According to HISS, a substitutional nitrogen defect (N_O) near the interface of bixbyite In2O3(001) capped with amorphous Al2O3 (at a depth of 2.5 Å from interface 1 in bixbyite In2O3) (remark: one site in one model; shallow levels aren't counted; includes a wider rearrangement of the stack; a more oxidized form may be more stable) has a stable charge with the Fermi level at the VBM of bixbyite In2O3 of 5 e.